face-centered cubic Cu; GGA-PBEsol; DOS near EF (about ±0.4 eV) 0.329 states/eV per atom